Computed values

Ge$_3$SnSi$_2$N$_8$ in Pm, No. 6
functional: DFT (PBEsol)
energy of mixing from Ge3Si3N8 and Ge3Sn3N8 in the Pm structure: 43.63 meV/atom